DFT results

[rev-vdW-DF2] SiHCl2 adsorbed on Ru/Si-terminated CsCl-type RuSi(110) precovered with 2.1 tmm per nm², 0.97 nm² cell, tmm: trimethylenemethane: nearest-neighbour Si_ads–Ru_surf distance = 2.33 Å, nearest-neighbour Cl_ads–Ru_surf distance = 2.59 Å, longest Cl–Si bond in the adsorbed species = 2.24 Å, length of the Si–H bond in the adsorbed state = 1.50 Å